First-principles data

crystal, space group, functional, result
orthorhombic Fe14IrGa, "Cmmm, No. 65", DFT (r2SCAN), cell volume per atom 12.1 A^3/atom
rhombohedral CoHf3Se6, "R-3, No. 148", DFT (r2SCAN), rigidity modulus 41.0 GPa; Young's modulus E 100 GPa; Poisson coefficient 0.22; density 8.03 g/cm³; modulus of hydrostatic compression 58.8 GPa; A_U 0.41
FeAl3, P42/mnm, DFT (r2SCAN), energy separation between the two highest valence bands 0.00 eV
orthorhombic Pt2VGe, "Pmma, No. 51", DFT (r2SCAN), mean V spin moment together with the spin it induces in its surroundings 1.4 μB
orthorhombic LaSbTe, "Pnma, No. 62", r2SCAN+rVV10, lanthanum 5d occupation number per atom 2.0; lanthanum 4f occupation number per atom 0.2; barycentre of the filled part of the La 4f band referenced to the valence band edge E_v -1.77 eV; antimony 5s occupation number per atom 1.6; barycentre of the filled part of the Sb 5s band referenced to the valence band edge E_v -9.09 eV; antimony 5p occupation number per atom 3.3
trigonal Cs3TlAu6S5, "P31m, No. 157", r2SCAN+rVV10, avg. Bader vol. (Cs) 36.4 Å^3; avg. Bader vol. (Tl) 38.3 Å^3; avg. Bader vol. (Au) 30.4 Å^3; avg. Bader vol. (S) 27.8 Å^3
hexagonal TiMnSi, "P-62m, No. 189", DFT (r2SCAN), unscreened Drude plasma energy 2.22 eV; smallest principal value of unscreened ħω_p 1.55 eV; lowest plasmon energy ħω_pl 18.81 eV; −ε_1/ε_2 at 633 nm 0.06; solar absorptance α_s (opaque) 46 %; visible transmittance T_vis at a film thickness of 10 nm 27 %
La2Mg4CoCu, Amm2, DFT (r2SCAN), rigidity modulus 25.6 GPa; Young's modulus E 64.7 GPa; Poisson coefficient 0.27; density 4.50 g/cm³; modulus of hydrostatic compression 46.1 GPa; A_U 1.1
Pt9InGa2, P4/mmm, DFT (r2SCAN), imaginary dielectric function ε_2 (interband only) at 0.5 eV 24; imaginary dielectric function ε_2 (interband only) at 0.75 eV 23; imaginary dielectric function ε_2 (interband only) at 1 eV 27; imaginary dielectric function ε_2 (interband only) at 1.25 eV 26; imaginary dielectric function ε_2 (interband only) at 1.5 eV 26; imaginary dielectric function ε_2 (interband only) at 2 eV 42
SrHfTe3, C2/m, r2SCAN+rVV10 shifted to the HSE06 gap, theoretical excess of the optical onset over the energy gap 0.63 eV; photon energy at which the direct absorption coefficient reaches 10 μm⁻¹ 2.11 eV; absorption coefficient at 589 nm from direct transitions 9.8 per μm; photovoltaic efficiency limit of a 0.5 μm film from direct optical transitions 14.7 %
CaPt6Ga12, R-3m, DFT (r2SCAN), average partial charge on calcium by Bader partitioning 1.43 e; average partial charge on platinum by Bader partitioning -1.16 e; average partial charge on gallium by Bader partitioning 0.46 e
cubic HfMoMn4, "F-43m, No. 216", DFT (r2SCAN), imaginary dielectric function ε_2 (interband only) at 0.5 eV 63; imaginary dielectric function ε_2 (interband only) at 0.75 eV 48; imaginary dielectric function ε_2 (interband only) at 1 eV 39; imaginary dielectric function ε_2 (interband only) at 1.25 eV 38; imaginary dielectric function ε_2 (interband only) at 1.5 eV 31; imaginary dielectric function ε_2 (interband only) at 2 eV 26